Simulation summary

Task: estimate the MACE-MPA-0 (machine-learned potential) result for Si₈Ge₃C₅ (space group I4̄m2, No. 119) (remark: doubtful: the cell and its end members may not have kept one structure).
Answer: energy of mixing from SiC and SiGe in the F-43m structure 387.0 meV/atom

Task: estimate the DFT (LDA) result for Si₂GeC (space group P4̄m2, No. 115) (remark: doubtful: the cell and its end members may not have kept one structure).
Answer: energy of mixing from SiC and SiGe in the F-43m structure 419.4 meV/atom

Q: What does DFT-PBE give for Si₄GeC₃ (space group P4̄3m, No. 215) (remark: doubtful: it includes the strain energy of another functional's geometry)?
A: The energy of mixing from SiC and SiGe in the F-43m structure is 408.9 meV/atom.